Computed values

| crystal | space group | theory | calculated direct band gap [eV] |
|---|---|---|---|
| Sc₃InO₆ | Ibca | HSE06 | 4.99 |
| TlLaTeSe | F4̄3m | HSE06 | 2.43 |